## Y₂GeO₅ [Cmc2₁, orthorhombic]
r²SCAN results
remark: without LO-TO splitting
ω_max(Γ): 840 1/cm

## TiV₂CN₂ [P3m1, trigonal]
PBEsol+DMFT results
maximum PM-phase persistent d-shell moment: 0.230 μB
highest instantaneous on-site magnetic moment of the d electrons: 1.734 μB
quasiparticle mass enhancement 1/Z: 1.264

## Hf2ZrC2 [R-3m]
r²SCAN results
enthalpy of formation: -0.9 eV/atom

## YNiGa [P63/mmc]
GGA-PBEsol results
volume per atom: 18 Å³/atom